Computed values

Mg4Ag5In (R-3m, No. 166), (0001) surface by DFT-r2SCAN → E_surf 1.0 J m⁻²
Ti5Ta2Nb5 (C2/m), (20-1) surface by DFT-r2SCAN → E_surf 2.2 J m⁻²
Na2BaGeO4 (P213, No. 198), (100) surface by DFT-r2SCAN (remark: perhaps lowered by a distortion) → E_surf 0.5 J m⁻²
Mg6SiO8 (Fm-3m, No. 225), (211) surface by DFT-r2SCAN → E_surf 2.2 J m⁻²
Ni2Ga3Ge (R3m), (0001) surface, no spin by DFT-r2SCAN → E_surf 1.1 J m⁻²
WAl3 (I4/mmm, No. 139), (112) surface by DFT-r2SCAN → E_surf 1.0 J m⁻²
Y2Ge2O7 (P21/m), (001) surface by DFT-r2SCAN → E_surf 1.0 J m⁻²
Ti2FeRu4RhB2 (P2/m, No. 10), (101) surface by DFT-r2SCAN → E_surf 2.6 J m⁻²
Pu2Tl3 (I4/mmm), (105) surface by DFT-r2SCAN → E_surf 0.6 J m⁻²
HgGa4As4S (R3m), (11-20) surface by DFT-r2SCAN → E_surf 0.6 J m⁻²
Mg2ZrCu (P4/nmm, No. 129), (001) surface by DFT-r2SCAN → E_surf 0.8 J m⁻²
Sc2AsSe (P63/mmc, No. 194), (10-12) surface by DFT-PBEsol → E_surf 1.1 J m⁻²